Calculated properties

crystal  symmetry  system  method  result
alpha-SnO  P4/nmm  Gd on Sn's site  r²SCAN+rVV10  gadolinium Bader net charge at a total defect charge of +1 2.06 e
diamond-cubic Ge  -  substitutional gadolinium  r²SCAN  gadolinium Bader net charge at a total defect charge of +1 1.52 e; gadolinium Bader net charge at a total defect charge of -1 1.56 e